Simulation summary

| Compound | Case | Functional | Remark | ¹⁷O C_Q [MHz] |
|---|---|---|---|---|
| amorphous-phase InGaZnO$_{4}$ | O atom (bonded to 1 In and 3 Zn; 3.77 Å from the defect) at an O vacancy (charge 0; the missing O was bonded to 1 In and 3 Zn; nearest metals Zn at 1.6 Å, Zn at 1.8 Å, In at 1.9 Å, Zn at 2.5 Å and Ga at 3.3 Å) | HSE06 on r2SCAN geometries | such values missed their lab check; a learned potential made the glass | -2.46 |